Computed values

compound & space group & case & theory & electron work function [eV] \\
\hline
La2SbS(10-17) & R-3m, No. 166 & - & r²SCAN+rVV10 & 2.95 \\
CsY3S4(0001) & R-3m, No. 166 & - & r²SCAN+rVV10 & 2.01 \\
Sc2Hf2ZrGe3(3 1 2) & Cmcm, No. 63 & - & r2SCAN meta-GGA & 3.65 \\
Zr3ON(11-23) & R-3, No. 148 & - & r2SCAN meta-GGA & 3.65 \\
TaIrB(2 1 0) & Pnma, No. 62 & - & r2SCAN meta-GGA & 4.66 \\
Co2FeAl(2 1 0) & Fm-3m, No. 225 & - & r2SCAN meta-GGA & 4.31 \\
Ru4Ta3O14(1 0 0) & P42/mnm, No. 136 & - & r2SCAN meta-GGA & 6.06 \\
HfTa2C2(01-11) & P-3m1, No. 164 & - & r2SCAN meta-GGA & 3.90 \\
Sr4ON2(1 1 1) & P2/m, No. 10 & - & r2SCAN meta-GGA & 2.27 \\
Ni3Os2Al6(1 0 0) & Immm, No. 71 & no spin & r2SCAN meta-GGA & 4.86 \\
HfZr2P(2 0 1) & P42/n, No. 86 & - & r2SCAN meta-GGA & 3.46 \\
MnCoP(1 0 0) & Pnma, No. 62 & - & r2SCAN meta-GGA & 3.62 \\